Simulation summary

PBEsol run on Mo Σ5 (001) twist GB (bcc) with Mn, one segregated atom for every 0.99 nm² of boundary (remark: only its sign in r2SCAN was checked against measurements) finished: change in ideal work of separation per segregant atom, Rice-Wang thermodynamic model, segregant remaining at its as-fractured site (negative if embrittling) = 0.29 eV
PBEsol run on F solute atom at the [1-10]-axis Σ11 symmetric tilt CSL boundary on the (332) plane of fcc Cu, one segregated atom for every 1.20 nm² of boundary (remark: only its sign in r2SCAN was checked against measurements) finished: Rice-Wang change in work of separation per solute atom, solute at its most stable site on either fracture surface (negative if embrittling) = -2.07 eV
r2SCAN run on Ga at the coincidence interface of Mo(001) with TiN(001), one solute atom per 0.79 nm², matched at 8:9 surface cells, rotated by 45°, TiN strained by -0.7% and -0.7% (remark: this method missed its lab check; an idealized interface, with no sites tried inside the TiN) finished: ΔW_sep per solute atom (Rice-Wang), solute on the TiN fracture surface, negative for embrittlement = 2.55 eV, ΔW_sep/A, solute on the TiN fracture surface = 0.51 J/m²